DFT results

* (0001) surface of β-Si3N4 covered by 6.0 NH2 and 6.0 NH per nm², reaction N-SiH(NMe2)2* + H → N-SiH(NMe2)* + HNMe2 (ligand's removal by a hydrogen atom; following N-H* + SiH(NMe2)3 → N-SiH(NMe2)2* + HNMe2; the grafted Si is bonded to one NH of the surface), surface supercell of 1.50 nm²: r2SCAN+rVV10 (remark: the saddle covers only part of the step) d(H–N) at the TS (bond formed) 1.33 Å, TS bond length of the Si–N bond that is cleaved 1.81 Å, lower bound on the imaginary frequency of the transition state 1002 cm-1
* methylated amorphous SiO2 with 2.8 × 10¹⁴ Si-CH3/cm² and 1.4 × 10¹⁴ OH/cm² (SiOCH model), reaction O-H* + SiMe2(NMe2)2 → O-SiMe2(NMe2)* + HNMe2 (SiMe2(NMe2)2 = bis(dimethylamino)dimethylsilane), supercell area of 1.45 nm²: r2SCAN+rVV10 (remark: one patch of a glass that a learned potential made; the slab may have a lower form) d_TS(H–N) of the bond formed in the reaction 1.04 Å, d_TS(Si–O) of the bond formed in the reaction 2.26 Å, d_TS(O–H) of the bond cleaved in the reaction 1.72 Å, d_TS(Si–N) of the bond cleaved in the reaction 1.93 Å, lower bound on the imaginary frequency of the transition state 97 cm-1, ΔE_ZPE of the transition state with respect to the isolated reactants 0.15 eV